Calculated properties

When platinum palladium silicide (PtPdSi2) [Pmc21, orthorhombic] is calculated with DFT-LDA, the average DOS within approximately ±0.4 eV of the Fermi level is 0.263 states/eV per atom.